Q: What does ωB97X-D3(BJ) give for gaseous MgCp(SiH3) (name: (cyclopentadienyl)(silyl)magnesium)?
A: The Mg(center)–C(ligand) distance is 2.315 angstrom, the internuclear separation R(Mg–Si) is 2.538 angstrom and the angle between the Mg–Cp centroid vector and the Mg–Si bond is 180 °.